Computed values

| Formula | System | Theory | Remark | Stable charge with the Fermi level at the VBM of Si0.25Ge0.75 [e] | Stable charge with the Fermi level at the CBM of Si0.25Ge0.75 [e] |
|---|---|---|---|---|---|
| ordinary Si-Si bond with an additional hydrogen atom close to the interface between SiO2 and fully relaxed Si0.25Ge0.75(001) | 0.7 Å deep in Si0.25Ge0.75, measured from interface 2 | HISS | one site in one model; shallow levels aren't counted; the passivant doesn't stay bonded at the defect; the defect moves or rebonds away from this site; its rebonding leaves an atom further out short of a bond | 1 | -1 |